PBE+D3(BJ) run on orthorhombic CsSnClI2 [#47], ε = -1.5% along [010], all other strain components zero finished: hole mass (harmonic mean over directions) = 0.333 m_e, energy relative to the unstrained cell = 1.787 meV/atom, uniaxial stress, positive in tension = -0.980 GPa
vdW-DF-C09 run on murashkoite (FeP), +3% equibiaxial strain in (010), other strain components zero finished: magnetic moment = 0.0 μB per atom